Li2Se2SnTe2Zn [C2] / DFT-PBEsol / formation energy per atom -0.6 eV/atom
N2PdY2 [I4/mmm] / OFR2 (remark: doubtful: it includes the strain energy of another functional's geometry) / formation energy per atom -1.6 eV/atom
CaHg2 [Imma] / DFT-PBEsol / formation energy per atom -0.6 eV/atom; vs lab value: CaHg2 (phase not stated): formation enthalpy -169 kJ/mol, or -0.584 eV/atom (298 K, Knudsen effusion mass spectrometry)
Al3Co2 [P-3m1] / RPA@PBEsol (remark: doubtful: it includes the strain energy of another functional's geometry) / formation energy per atom -0.3 eV/atom
Cu3NiY4 [P4/mmm] / TM / formation energy per atom -0.2 eV/atom
S6Te2TiW3 [P3m1] / rVV10 / formation energy per atom -0.7 eV/atom
AlPdTa [I4mm] / SOGGA / formation energy per atom -0.5 eV/atom
ordered BeSe0.75S0.25 [Amm2] / r2SCAN-L / formation energy per atom -0.9 eV/atom
AlCu3Ga2O6 [C2/m] / MACE-MPA-0 (machine-learned potential) / formation energy per atom -1.7 eV/atom
Al4V2Y [I4/mmm] / MACE-MPA-0 (machine-learned potential) / formation energy per atom -0.4 eV/atom
Bi2Ge3Se2Te4 [R3m] / DFT (LDA) / formation energy per atom -0.1 eV/atom
ordered Ta0.75Nb0.25Al [Pm] / DFT-r2SCAN / formation energy per atom -0.2 eV/atom
CdScGaSe2Te2 [C2] / DFT-PBEsol / formation energy per atom -0.7 eV/atom
La2SiZn [Amm2] / DFT-PBEsol / formation energy per atom -0.5 eV/atom
B2Ir2RhSc [Cmmm] / DFT-PBEsol / formation energy per atom -0.7 eV/atom
La2O2Pt [I4/mmm] / DFT-r2SCAN / formation energy per atom -2.8 eV/atom
AlAuTi [P-6m2] / DFT-r2SCAN / formation energy per atom -0.5 eV/atom
SSc2SeTe [P2/m] / DFT-r2SCAN (remark: doubtful: it includes the strain energy of another functional's geometry) / formation energy per atom -1.8 eV/atom
Be3Hg5S6Se2 [P3m1] / DFT (LDA) / formation energy per atom -0.4 eV/atom
BCNa [P63/mmc] / TM (remark: doubtful: it includes the strain energy of another functional's geometry) / formation energy per atom -0.1 eV/atom
BaAgZn6 [P4/mmm] / DFT-HSE06 / formation energy per atom -0.1 eV/atom
Co4NiTi3 [Im-3m] / DFT-PBEsol / formation energy per atom -0.3 eV/atom
LaTaN2O [Pmc21] / r2SCAN+rVV10 / formation energy per atom -2.3 eV/atom
Hg3ZnSeTe3 [Pm] / r2SCAN+SOC / formation energy per atom -0.3 eV/atom